DFT results

Si(CH3)3(ads) → Si(CH3)2(ads) + CH3(ads) on Ni(111); harmonic transition-state theory on rev-vdW-DF2 (remark: this method missed its lab check on barriers); log10 of the forward rate constant in s⁻¹ (200 °C) 8.8; log10 of the forward rate constant in s⁻¹ (300 °C) 9.4; log10 of the forward rate constant in s⁻¹ (400 °C) 9.7; log10 of the backward rate constant in s⁻¹ (300 °C, per site at unit coverages) 7.2
SiMe3(NHSiMe3) adsorbed on Si(100)-(2×1), with one NH2 and one H on each dimer, and every NH2 on the same side of the row, not dissociated, surface concentration 0.85E14 cm-2; r2SCAN+rVV10; net Bader charge on the adsorbate -0.01 e; vacuum level shift on adsorption 0.05 eV
wurtzite AlN with Gd on 16.7% of the cation sites, (0001) film at -2% biaxial strain, one quasi-random Al40Gd8N48 cell, uniform polarization reversal through the layered hexagonal structure; r2SCAN; spontaneous polarization (half the charge switched along c) 131.0 μC/cm²
bare ruthenium(0001), reaction Ru(tmm)(CO)3 → Ru(tmm)(CO)2* + CO* (Ru(tmm)(CO)3 = tricarbonyl(trimethylenemethane)ruthenium) at a full inhibitor layer of pyridine (bound by pyridine → pyridine*; 2.5 per nm²), 10 Pa gas pressure, 1.57 nm² cell; transition-state theory on rev-vdW-DF2//r2SCAN+rVV10 (remark: not checked against measurements; from a constrained structure, not a true saddle; the inhibitors move aside, over an unknown barrier; the top may be a constrained point on the way into the layer; with estimated vibrations); log10 of the rate constant of the reaction from the adsorbed state in s⁻¹ (250 °C) -2.8
α-Al2O3 in R-3c, C on Al's site next to interstitial H, charge -1, spin 1/2, about C1 symmetry, nucleus: C with 1 H at 1.05 Å and 2 O at 1.40 to 1.42 Å, part of the defect and with the most spin; DD-PBE0 on HSE06 geometries (remark: this charge is never the stable one); isotropic ¹³C hyperfine coupling a 456 MHz; axial ¹³C hyperfine coupling b (A∥ = a + 2b) 79.0 MHz; net spin on the atom (in its Voronoi cell) 0.712 electrons
gas-phase DEA reaction e⁻ + As2H4 → AsH2⁻ + AsH2, parent molecule: diarsane; CCSD(T)//ωB97X-D3(BJ) (remark: not checked against measurements); thermochemical threshold energy at 0 K 0.75 eV
wet-etch reaction in which aqueous HF2⁻ breaks the Ge-Ge bond of germanium modeled as a GeH(OH)2-GeH3 cluster, associative pathway, 3 additional explicit waters, etchant concentration 1 mol/L; ωB97M-V/SMD//B3LYP-D4 (remark: this method missed its lab check); electronic energy of the product complex relative to the separated reactants -72.9 kJ/mol
free-standing (010) slab of antipolar orthorhombic (Pbca) Hf0.5Zr0.5O2 with 6 cation layers, orientation given in the axes of a 10.0 × 5.2 × 5.1 Å cell, Hf planes alternating with Zr planes, 2 H2O per surface, in-plane cell area 51 Å²; r2SCAN+rVV10 (remark: not checked against measurements; sensitive to the arrangement of H); mean bond length in cation layer 1 (counted from the face with the higher vacuum level) 2.114 Å; mean bond length in cation layer 2 (counted from the face with the higher vacuum level) 2.137 Å; mean bond length in cation layer 3 (counted from the face with the higher vacuum level) 2.141 Å; mean bond length in cation layer 4 (counted from the face with the higher vacuum level) 2.141 Å; mean bond length in cation layer 5 (counted from the face with the higher vacuum level) 2.138 Å; mean bond length in cation layer 6 (counted from the face with the higher vacuum level) 2.113 Å